r2SCAN predicts that an orthorhombic LiMgMnIn₁₄As₁₆(1 1 1) slab (Fmm2, #42) (remark: on the MgIn3As4 side of (111), O next to In, H to As) has a r2SCAN H₂O* dissociation barrier of 0.96 eV, a TS energy for H₂O bond scission calculated with the r2SCAN meta-GGA of -0.14 eV and an E_FS(H₂O dissociation, adjacent fragments, r²SCAN) of -0.26 eV.

r2SCAN gives the (010) surface of NbRh5 (Cmmm) (remark: on (010), next to Rh) a r2SCAN H₂O* dissociation barrier of 0.52 eV, a r2SCAN H₂O(g) dissociative chemisorption barrier of 0.08 eV, an E_FS(H₂O dissociation, adjacent fragments, r²SCAN) of -0.81 eV and a TS energy for H₂O bond scission calculated with the r2SCAN meta-GGA of 0.08 eV.

r2SCAN predicts that a tetragonal W₃Al(0 0 1) slab (P4/nmm, #129) (remark: on (001), nearest to Al) has a r2SCAN H₂O* dissociation barrier of 0.55 eV and a TS energy for H₂O bond scission calculated with the r2SCAN meta-GGA of -0.06 eV.

r2SCAN predicts that the (100) surface of WN (Pm-3m) (remark: on the WN2 side of (100), O next to W, H to N and W) has a r2SCAN H₂O* dissociation barrier of 0.50 eV and a TS energy for H₂O bond scission calculated with the r2SCAN meta-GGA of -0.48 eV.

r2SCAN predicts that a rhombohedral Hf₄N₅(0001) slab (R-3m, #166) (remark: on (0001), O next to Hf, H to Hf and N) has a r2SCAN H₂O* dissociation barrier of 0.37 eV and a TS energy for H₂O bond scission calculated with the r2SCAN meta-GGA of -0.17 eV.

r2SCAN predicts that an orthorhombic ordered CoGe₀.₃Si₀.₇(1 0 0) slab (Pmc2₁, #26) (remark: on the second side of (100), O next to Co, H to Ge) has a r2SCAN H₂O* dissociation barrier of 0.84 eV, a r2SCAN H₂O(g) dissociative chemisorption barrier of 0.25 eV, an E_FS(H₂O dissociation, adjacent fragments, r²SCAN) of -0.56 eV and a TS energy for H₂O bond scission calculated with the r2SCAN meta-GGA of 0.25 eV.

r2SCAN predicts that a trigonal LiNi₂Ge₂(11-20) slab (P-3m1, #164) (remark: on (11−20), O next to Li, H to Ni) has a r2SCAN H₂O* dissociation barrier of 0.48 eV and a TS energy for H₂O bond scission calculated with the r2SCAN meta-GGA of -0.27 eV.

r2SCAN predicts that the (10-11) surface of Mo3S3I (R-3) (remark: on (10−11), nearest to Mo and S) has a r2SCAN H₂O* dissociation barrier of 1.11 eV, a r2SCAN H₂O(g) dissociative chemisorption barrier of 0.23 eV, an E_FS(H₂O dissociation, adjacent fragments, r²SCAN) of 0.14 eV and a TS energy for H₂O bond scission calculated with the r2SCAN meta-GGA of 0.23 eV.

r2SCAN predicts that an orthorhombic Mn₃FeGe₂(0 1 0) slab (Ibam, #72) (remark: on (010), O next to Mn, H to Ge) has a r2SCAN H₂O* dissociation barrier of 1.03 eV, a r2SCAN H₂O(g) dissociative chemisorption barrier of 0.45 eV and a TS energy for H₂O bond scission calculated with the r2SCAN meta-GGA of 0.45 eV.

r2SCAN predicts that an orthorhombic TaWGaB₂(0 0 1) slab (Pmmn, #59) (remark: on (001), next to Ga) has a r2SCAN H₂O* dissociation barrier of 0.41 eV, a TS energy for H₂O bond scission calculated with the r2SCAN meta-GGA of -0.07 eV and an E_FS(H₂O dissociation, adjacent fragments, r²SCAN) of -1.26 eV.

r2SCAN gives the (0001) surface of Ti16Ge5N12 (R3m) (remark: on (0001), next to Ge) a r2SCAN H₂O* dissociation barrier of 0.54 eV, a r2SCAN H₂O(g) dissociative chemisorption barrier of 0.44 eV, an E_FS(H₂O dissociation, adjacent fragments, r²SCAN) of -0.48 eV and a TS energy for H₂O bond scission calculated with the r2SCAN meta-GGA of 0.44 eV.

r2SCAN gives the (100) surface of TaW3Si8 (P4/mmm) (remark: on the TaWSi4 side of (100), O next to Ta, H to Si and Ta) a r2SCAN H₂O* dissociation barrier of 0.62 eV, a TS energy for H₂O bond scission calculated with the r2SCAN meta-GGA of -0.3 eV and an E_FS(H₂O dissociation, adjacent fragments, r²SCAN) of -1.91 eV.

r2SCAN gives a 211 MAX phase Ta₂AlC(0001) slab (remark: on the Al side of (0001), nearest to Al) a r2SCAN H₂O* dissociation barrier of 0.32 eV and a TS energy for H₂O bond scission calculated with the r2SCAN meta-GGA of -0.54 eV.

r2SCAN predicts that an orthorhombic Ta₃ZnN(1 3 0) slab (Cmcm, #63) (remark: on (130), next to Ta) has a r2SCAN H₂O* dissociation barrier of 0.33 eV, an E_FS(H₂O dissociation, adjacent fragments, r²SCAN) of -2.38 eV and a TS energy for H₂O bond scission calculated with the r2SCAN meta-GGA of -0.48 eV.

r2SCAN predicts that a tetragonal Co₂Ni₂Pt₅(3 0 1) slab (P4/mmm, #123) (remark: on (301), O next to Ni, H to Pt) has a r2SCAN H₂O* dissociation barrier of 0.84 eV, a r2SCAN H₂O(g) dissociative chemisorption barrier of 0.24 eV and a TS energy for H₂O bond scission calculated with the r2SCAN meta-GGA of 0.24 eV.

r2SCAN gives the (0001) surface of Ta6Au2C3 (R-3m) (remark: on (0001), next to Au) a r2SCAN H₂O* dissociation barrier of 1.42 eV.